DFT results

Task: estimate the DD-RSH-CAM result for monoclinic SrOF (space group C2/m) (in the unit cell of CaOF).
Answer: calculated direct band gap 9.542 eV

Task: estimate the r²SCAN result for orthorhombic RhPtAl2 (space group Cmmm).
Answer: V/N 14 Å³/atom

Task: estimate the r²SCAN result for tetragonal YNbGa (space group P4/nmm) (in the unit cell of YNbSi) (remark: doubtful).
Answer: Drude ħω_p (c-axis component) 2.157 eV and ρλ along the c-axis 42.10 10⁻¹⁶ Ω m²

Task: estimate the HSE result for In3Se2S2 (space group C2/m).
Answer: B0 47 GPa